Simulation summary

compound & symmetry & case & method & remark & result \\
\hline
ZrHf2S4Se2 & P3m1 & - & PET-OMat-S+D3(BJ) (machine-learned potential) & - & lowest zone-center optical phonon frequency (negative if imaginary) 23.00 1/cm \\
Na2 Nb1 O6 Ta1 & R-3 & -3% uniaxial strain along [0001] & r²SCAN+rVV10 & doubtful & harmonic mean of the directional hole effective masses 3.759 m0 \\
Ge1 Pt1 Ru1 Si1 & P2$_{1}$ & - & PET-OMat-S (machine-learned potential) & - & formation energy -0.39 eV per atom \\
potassium chlorostannate & Fm-3m & at 1 GPa & RPBE & doubtful & harmonic mean of the directional hole effective masses 1.311 m0 \\
CuAu-ordered InGaSb$_{2}$ & P-4m2 & - & PW91 & - & lowest zone-center optical phonon frequency (negative if imaginary) 42.93 1/cm \\
Al2 B2 Ba1 O7 & R32 & - & PBEsol & - & total (electronic + ionic) dielectric constant 6.0 \\
Ba2 Ga1 O6 Sb1 & P4/mmm & - & SevenNet-l3i5 (machine-learned potential) & - & VRH shear modulus G 84.33 GPa; E$_{Hill}$ 204.9 GPa; elastic tensor component C$_{11}$ 252.4 GPa; elastic tensor component C$_{12}$ 78.48 GPa; elastic tensor component C$_{13}$ 73.29 GPa; elastic tensor component C$_{33}$ 153.5 GPa \\
AlGaN2 & R3m & - & PBEsol & - & mass per unit volume 4.731 g/cm³; average distance from each atom to its closest neighbor 1.906 Å; lattice constant a 3.140 Å; c 15.38 Å; average distance from the Ga site to its first coordination shell 1.937 Å \\